HSE06 with r²SCAN's spin-orbit shift run on ZrS3/phosphorene heterobilayer finished: calculated band gap E_g of phosphorene = 1.554 eV, calculated band gap E_g of ZrS3 = 2.013 eV